DFT results

rVV10 predicts that a sheet of Hf2Zr3Se4Te6 [Cm] (1 layer) has an enthalpy of formation of -0.9 eV atom⁻¹.
hybrid DFT (HSE06) predicts that La2Rh [R-3m] (remark: doubtful: it includes the strain energy of another functional's geometry) has an enthalpy of formation of -0.7 eV atom⁻¹.
hybrid DFT (HSE06) predicts that monoclinic La2MnNiO6 has an enthalpy of formation of -2.7 eV atom⁻¹.
RPA@r²SCAN gives Ge1 H12 Si1 Sr2 [R-3m] an enthalpy of formation of -0.1 eV atom⁻¹.
DFT (PBEsol) gives CuC2N3 [Cmcm] (remark: doubtful: it includes the strain energy of another functional's geometry) an enthalpy of formation of 0.4 eV atom⁻¹.
TM gives O8 Rb1 [C2/m] (remark: doubtful: it includes the strain energy of another functional's geometry) an enthalpy of formation of -0.4 eV atom⁻¹.
vdW-DF2 gives Ag7 Ga2 Zn2 [Imm2] (remark: doubtful: it includes the strain energy of another functional's geometry) an enthalpy of formation of 0.2 eV atom⁻¹.
DFT (PBEsol) gives Ca1 F1 O1 [C2/m] an enthalpy of formation of -3.0 eV atom⁻¹.
N12 predicts that Hf2IrAl3 [P63/mmc] (remark: doubtful: it includes the strain energy of another functional's geometry) has an enthalpy of formation of -0.7 eV atom⁻¹.
PET-MAD-S 1.6+D3(BJ) (machine-learned potential) gives Cd1 Hg3 S1 Te3 [Amm2] an enthalpy of formation of -0.3 eV atom⁻¹.
DFT (PBEsol) gives Ag1 Al1 Si1 Te4 [I-4] an enthalpy of formation of -0.2 eV atom⁻¹.
PET-OMat-S (machine-learned potential) gives Co1 In12 Ni3 [Amm2] an enthalpy of formation of -0.1 eV atom⁻¹.
hybrid DFT (HSE06) predicts that Ti2CrRh [P4/mmm] (remark: doubtful: it includes the strain energy of another functional's geometry) has an enthalpy of formation of -0.3 eV atom⁻¹.
PET-OMat-S (machine-learned potential) gives LaPtAs [I41md] an enthalpy of formation of -1.3 eV atom⁻¹.
optPBE-vdW predicts that As2 Ga2 In1 Sb1 [Cm] (remark: doubtful: it includes the strain energy of another functional's geometry) has an enthalpy of formation of -0.2 eV atom⁻¹.
DFT (r2SCAN) gives As1 P3 Sn2 Zn2 [C2] an enthalpy of formation of -0.3 eV atom⁻¹.
DFT (r2SCAN) predicts that Al1 In3 O6 [Imm2] has an enthalpy of formation of -2.0 eV atom⁻¹.
r²SCAN+SOC gives Ba2Cu2Cd2S5 [C2/m] (remark: doubtful: it includes the strain energy of another functional's geometry) an enthalpy of formation of -1.3 eV atom⁻¹.
SevenNet-l3i5 (machine-learned potential) predicts that Mn2 Nb1 Ta3 [P4/mmm] has an enthalpy of formation of -0.1 eV atom⁻¹.
r²SCAN+D4 predicts that Al1 F1 H5 Lu1 [I4mm] (remark: doubtful: it includes the strain energy of another functional's geometry) has an enthalpy of formation of -0.8 eV atom⁻¹.
MS-B86bl predicts that Al2 Au3 [Pnma] (remark: doubtful: it includes the strain energy of another functional's geometry) has an enthalpy of formation of -0.4 eV atom⁻¹.
PET-MAD-S 1.6+D3(BJ) (machine-learned potential) predicts that CdI2-type hafnium diselenide has an enthalpy of formation of -1.5 eV atom⁻¹.
DFT (r2SCAN) predicts that C6 Hf2 Ta6 V1 [Immm] has an enthalpy of formation of -0.7 eV atom⁻¹.
r²SCAN+rVV10 gives Bi1 Te2 [C2/m] an enthalpy of formation of -0.2 eV atom⁻¹.
hybrid DFT (HSE06) predicts that Ag2 Al2 La1 [P4/nmm] (remark: doubtful: it includes the strain energy of another functional's geometry) has an enthalpy of formation of -0.4 eV atom⁻¹.
hybrid DFT (HSE06) gives Ba1 Hf1 O6 Sc2 [Pmc21] an enthalpy of formation of -3.4 eV atom⁻¹.
r²SCAN+SOC predicts that Cu4 Ga1 Te5 [R3m] (remark: doubtful: it includes the strain energy of another functional's geometry) has an enthalpy of formation of -0.1 eV atom⁻¹.
r²SCAN+D3(BJ) gives TiMoSe2Te2 [C2/m] an enthalpy of formation of -0.7 eV atom⁻¹.
PET-OMAD-S (machine-learned potential) gives MoCu [P4/mmm] an enthalpy of formation of 0.2 eV atom⁻¹.
DFT (r2SCAN) gives Ga5 N1 P4 [Imm2] an enthalpy of formation of -0.4 eV atom⁻¹.
DFT (LDA) predicts that a 2D sheet of Cu2 S3 Zr1 [P21/m] (1 layer thick) (remark: doubtful: it includes the strain energy of another functional's geometry) has an enthalpy of formation of -0.9 eV atom⁻¹.
DFT (r2SCAN) gives Al4 As1 In1 Sb4 [Imm2] an enthalpy of formation of -0.3 eV atom⁻¹.